Crystal & Case & Method & Remark & Defect level (-1/-2) above E_V of a-Hf0.5Zr0.5O2 [eV] \\
\hline
interstitial H near the a-Hf0.5Zr0.5O2/a-SiO2 interface & distance to interface 1 = 4.5 Å, in a-Hf0.5Zr0.5O2, CN(O) = 1 at q = +2, CN(Hf) = 1 and CN(Zr) = 1 at q = -2 & r2SCAN meta-GGA & one site in one model; one charge is only metastable; the glass itself may hold the carrier; its depth differs with its charge; the same calculation in HSE06 missed its lab check & 4.39 \\